Crystal & Space group & Case & Theory & Remark & Isotropic ¹⁷⁷Hf hyperfine coupling a [MHz] & Axial ¹⁷⁷Hf hyperfine coupling b (A∥ = a + 2b) [MHz] \\
\hline
monoclinic HfO2 & P21/c & N on O's site next to S on O's site, charge 0, spin 1/2, on the O site with 4 Hf at a mean 2.20 Å and the O site with 3 Hf at a mean 2.08 Å, about C1 symmetry, nucleus: Hf with 6 O at 2.04 to 2.25 Å and 1 N at 2.33 Å, 2.33 Å from the atom with the most spin & PBEsol on HSE06 geometries & this charge is never the stable one; the isotropic part lacks core polarization & 46.3 & 7.40 \\